- Cu3AsTe2Se2 (C2): HSEsol+SOC electronic DOS in a window of about ±0.2 eV centered on the Fermi energy 0.029 states/eV per atom
- YTiAu2Ge2 (P3m1, trigonal), with the lattice vectors of YScAu2Ge2: PBEsol nearest-neighbor distance averaged over all atoms 2.682 Å, average of the 14 shortest interatomic distances from the Ti site 3.060 Å